Simulation summary

Si3P4 in I-42m, tetragonal was studied in DFT (r2SCAN), where its V/N equals 19.1 Å3/atom.
Within r2SCAN+D4, C6H10S in C2/c, monoclinic is found to have a V/N of 9.7 Å3/atom.
Sm2FeGe4 in Amm2, orthorhombic was studied in DFT-PBEsol, where its V/N equals 19.4 Å3/atom.
Within DFT (r2SCAN), Mn2Fe in I4/mmm, tetragonal is found to have a V/N of 13.0 Å3/atom.